Within rSCAN, CdAs2S4 [R-3m] (remark: doubtful: it includes the strain energy of another functional's geometry) is found to have an E_form of -0.22 eV atom⁻¹.